Crystal  Symmetry  Method  Volume per atom [Å^3/atom]
monoclinic NaFe2F6  C2, monoclinic  r²SCAN+U  12.0